Task: estimate the r2SCAN result for tetragonal lanthanum indium germanide La3In4Ge (I4/mcm).
Answer: (1/ρ)(dρ/dT) at 300 K 0.34 % per K, electrical resistivity at 77 K 34 μΩ cm, resistivity of a 8 nm nanowire along the most favorable of the three axes at 300 K 200 μΩ cm, current-weighted carrier mean free path ℓ (300 K) 2.3 nm, Drude momentum relaxation time at 300 K 6.2 fs and electronic thermal conductivity LσT at 300 K (Wiedemann–Franz) 4.5 W/mK

Task: estimate the r2SCAN result for ThAu2Al2 (P4/nmm).
Answer: (1/ρ)(dρ/dT) at 300 K 0.35 % per K, electrical resistivity at 77 K 3.7 μΩ cm, resistivity of a 8 nm nanowire along the most favorable of the three axes at 300 K 32 μΩ cm, current-weighted carrier mean free path ℓ (300 K) 8.8 nm, Drude momentum relaxation time at 300 K 12 fs and electronic thermal conductivity LσT at 300 K (Wiedemann–Franz) 38 W/mK

Task: estimate the PBEsol with spin–orbit coupling result for fcc Au.
Answer: (1/ρ)(dρ/dT) at 300 K 0.34 % per K, electrical resistivity at 77 K 0.62 μΩ cm, resistivity of a 8 nm nanowire along the most favorable of the three axes at 300 K 15 μΩ cm, current-weighted carrier mean free path ℓ (300 K) 30 nm, Drude momentum relaxation time at 300 K 23 fs and electronic thermal conductivity LσT at 300 K (Wiedemann–Franz) 260 W/mK

Task: estimate the PBEsol with spin–orbit coupling result for B20 PtGa.
Answer: (1/ρ)(dρ/dT) at 300 K 0.35 % per K, electrical resistivity at 77 K 6.6 μΩ cm, resistivity of a 8 nm nanowire along the most favorable of the three axes at 300 K 72 μΩ cm, current-weighted carrier mean free path ℓ (300 K) 9.7 nm, Drude momentum relaxation time at 300 K 18 fs and electronic thermal conductivity LσT at 300 K (Wiedemann–Franz) 21 W/mK

Task: estimate the r2SCAN result for orthorhombic Fe-Co-Al compound FeCoAl12 (Amm2).
Answer: (1/ρ)(dρ/dT) at 300 K 0.39 % per K, electrical resistivity at 77 K 4.4 μΩ cm, resistivity of a 8 nm nanowire along the most favorable of the three axes at 300 K 42 μΩ cm, current-weighted carrier mean free path ℓ (300 K) 6.3 nm, Drude momentum relaxation time at 300 K 11 fs and electronic thermal conductivity LσT at 300 K (Wiedemann–Franz) 21 W/mK

Q: What does r2SCAN give for hexagonal Cu-Sn compound Cu3Sn (P63/mmc)?
A: The (1/ρ)(dρ/dT) at 300 K is 0.35 % per K, the electrical resistivity at 77 K is 1.4 μΩ cm, the resistivity of a 8 nm nanowire along the most favorable of the three axes at 300 K is 16 μΩ cm, the current-weighted carrier mean free path ℓ (300 K) is 15 nm, the Drude momentum relaxation time at 300 K is 13 fs and the electronic thermal conductivity LσT at 300 K (Wiedemann–Franz) is 100 W/mK.

Q: What does PBEsol with spin–orbit coupling give for orthorhombic tungsten nickel boride W2NiB2 (Immm)?
A: The (1/ρ)(dρ/dT) at 300 K is 0.42 % per K, the electrical resistivity at 77 K is 4.4 μΩ cm, the resistivity of a 8 nm nanowire along the most favorable of the three axes at 300 K is 63 μΩ cm, the current-weighted carrier mean free path ℓ (300 K) is 8.4 nm, the Drude momentum relaxation time at 300 K is 22 fs and the electronic thermal conductivity LσT at 300 K (Wiedemann–Franz) is 19 W/mK.

Task: estimate the r2SCAN result for orthorhombic scandium nickel germanide ScNiGe (Pnma).
Answer: (1/ρ)(dρ/dT) at 300 K 0.37 % per K, electrical resistivity at 77 K 4.9 μΩ cm, resistivity of a 8 nm nanowire along the most favorable of the three axes at 300 K 32 μΩ cm, current-weighted carrier mean free path ℓ (300 K) 5.8 nm, Drude momentum relaxation time at 300 K 12 fs and electronic thermal conductivity LσT at 300 K (Wiedemann–Franz) 22 W/mK